DFT results

formula; symmetry; theory; atomic volume [Å3/atom]
Fe6Ge2P; P-62m, hexagonal; MACE-MPA-0 (machine-learned potential); 11.8